DFT (r2SCAN) run on tetragonal gamma-lithium aluminum oxide finished: Al 3p orbital occupancy per atom = 0.7, VBM-referenced center of mass of the occupied Al 3p partial DOS = -2.91 eV, O 2p orbital occupancy per atom = 5.3, VBM-referenced center of mass of the occupied O 2p partial DOS = -1.84 eV
r2SCAN shifted to the HSE06 gap run on CdMgRb₂F₆ in Fm-3m finished: threshold energy for direct absorption of 10 per micrometer = 8.20 eV, direct contribution to the absorption coefficient at 589 nm = 0.00 per μm, ideal PCE at 0.5 μm absorber thickness (direct transitions only) = 0.0 %